Crystal; System; Functional; Remark; Binding energy offset of the magnesium 2p3/2 photoemission peak from the substrate's own peak [eV]
clean MgO(100) surface; "surface Mg atom (bonded to 5 O, and to F of the adsorbate; 0.1 Å above the adsorbate-free surface's top heavy atom; one of 4 alike) beside intact adsorbed WF6, adsorbate coverage of 0.71 per nm²"; PBEsol ΔSCF on r²SCAN+rVV10 geometries; "its lab check passed, but had no case like this; a bond of the surface opens"; 0.79